DFT results

When outward migration of oxygen at Ru(0001) (weakest-bound of 3 O adatoms per supercell (5.2 atoms/nm²), from its preferred site 2.15 to 4.3 Å below the surface to its preferred subsurface site in the top 2.15 Å, others still adsorbed) is calculated with BEEF-vdW + harmonic transition-state theory on rescaled rev-vdW-DF2 geometries and vibrations (remark: not checked against measurements), the base-10 logarithm of the rate constant in s⁻¹ at 200 °C is -1.5, the base-10 logarithm of the rate constant in s⁻¹ at 300 °C is 1.1 and the base-10 logarithm of the rate constant in s⁻¹ at 400 °C is 2.9.
When the gas-phase reaction Si(CH3)3(OH) → Si(CH2)(CH3)2 + H2O is calculated with transition-state theory on r2SCAN-D4//PBE0-D3(BJ) with Lindemann falloff (remark: the same calculation in ωB97M-V missed its lab check on main-group rates; the saddle lies below the separated products), the base-10 logarithm of the reaction rate constant in s⁻¹ at 300 °C in N$_{2}$ at 100 Pa is -14.0.
When outward migration of hydrogen at Ir(111) (1.7 H/nm², most stable site at depth 2.15–4.3 Å → most stable subsurface site at depth ≤ 2.15 Å, no tunneling correction) is calculated with BEEF-vdW + harmonic transition-state theory on rescaled rev-vdW-DF2 geometries and vibrations, the base-10 logarithm of the rate constant in s⁻¹ at 200 °C is 7.2, the base-10 logarithm of the rate constant in s⁻¹ at 300 °C is 8.2 and the base-10 logarithm of the rate constant in s⁻¹ at 400 °C is 8.9.
When outward migration of nitrogen at Cu(111) (θ_N = 2.0 nm⁻², IS: lowest subsurface minimum at depth ≤ 2.15 Å, FS: lowest on-surface minimum) is calculated with rev-vdW-DF2 + harmonic transition-state theory, the base-10 logarithm of the rate constant in s⁻¹ at 200 °C is 9.3, the base-10 logarithm of the rate constant in s⁻¹ at 300 °C is 10.0 and the base-10 logarithm of the rate constant in s⁻¹ at 400 °C is 10.4.